Simulation summary

Formula, Space group, Case, Method, Remark, Result
unsupported (001) nanosheet comprising 6 cationic layers of orthorhombic Pca21-ZrO2, -, "polar axis [001], coverage of 1 H2O per 27 Å² on each face, with 1 H⁺ per 27 Å² shifted from the positive face to the negative face", PBEsol on r2SCAN+rVV10 geometries, "not checked against measurements; rough, as the bare film leaves this phase", ΔE per cell for H2O uptake by the bare film (ΔE < 0 is favorable) -2.468 eV
a-In–Ga–Zn–O with cation ratio In:Ga:Zn = 3:1:1, -, "Zn atom (bonded to 4 O; 3.17 Å from the defect) at an O vacancy (charge 0; the missing O was bonded to 2 In and 2 Zn; nearest metals In at 1.6 Å, In at 1.8 Å, Zn at 2.3 Å, Zn at 2.5 Å and Zn at 3.2 Å)", HSE06 on r2SCAN geometries, such values missed their lab check; a learned potential made the glass; includes a lasting rearrangement of the glass, ⁶⁷Zn quadrupolar coupling constant C_Q 18.3 MHz
bcc Mo Σ11 (332)[1-10] symmetric tilt grain boundary containing Ar, -, 1 solute atom per 0.93 nm², r²SCAN, only its sign was checked against measurements, "Rice-Wang change in work of separation per solute atom, solute left in its as-cleaved position (negative if embrittling) -5.46 eV; work of separation with solute minus that without, per area (solute not moved to another surface site after cleavage) -0.94 J m⁻²"
α-silicon nitride, P31c, "Ge substitutional on Si, substitutional on Wyckoff letter c (multiplicity 6), nitrogen coordination number 4, mean neighbour distance 1.74 Å", DD-RSH-CAM, this charge state isn't settled, dNN(Ge–N) at q = -4 1.93 angstrom; magnitude of the Ge displacement from its lattice site for defect charge -4 0.49 angstrom
ordered Hf0.5Zr0.5O2, Pc, "La–Si defect pair (La_Zr–Si_Hf), polar orthorhombic phase, Hf and Zr in alternate (001) planes, charge 0, spin 1/2, about C1 symmetry, nucleus: Zr with 7 O at 2.03 to 2.41 Å, 2.05 Å from the atom with the most spin", HSE06, "a lower, rearranged state exists; the sign means little, as η is near 1", ⁹¹Zr quadrupole coupling constant CQ -30.3 MHz; EFG asymmetry parameter η 0.98
a-In–Ga–Zn–O with cation ratio In:Ga:Zn = 1:3:2, -, "Ga atom (bonded to 4 O; 3.85 Å from the defect) at an O vacancy with one H 3.9 Å away (charge -1; as H on metal; the missing O was bonded to 2 Ga and 1 Zn; the metals nearest to the vacant site are Zn at 1.2 Å, Ga at 1.8 Å, Ga at 2.2 Å, Zn at 3.1 Å and Zn at 3.6 Å)", r²SCAN, "such values missed their lab check; a learned potential made the glass; metals trap two of the electrons, and in HSE06 such forms are almost never as stable as charge +1; includes a lasting rearrangement of the glass", ⁷¹Ga C_Q -22.8 MHz; EFG asymmetry parameter η 0.17
Mn at the coincidence interface of Mo(110) with two sheets of graphene, -, "one solute atom per 1.12 nm², matched at 16:22 surface cells, rotated by 6.2°, graphene strained by -0.1% and -2.6%", RPBE+D4, "the same calculation in r2SCAN missed its lab check; an idealized interface, with no sites tried inside the graphene; its dispersion energy is unsure; its electronic state is unsure", "change in ideal cleavage energy per impurity atom with the impurity staying on graphene (Rice–Wang, negative if weakening) 3.37 eV"
SiH3SiH2SiH2 adsorbed on Si-terminated IrSi(011) (axes b < a < c) precovered with 4.4 PF3 per nm², -, 1.57 nm² cell, optB88-vdW//rev-vdW-DF2, the same calculation in rev-vdW-DF2 missed its lab check on clean surfaces; an adsorbate has partly split; an adsorbed state may be short-lived, shift in adsorption energy vs. the clean surface (positive if weaker) 1.48 eV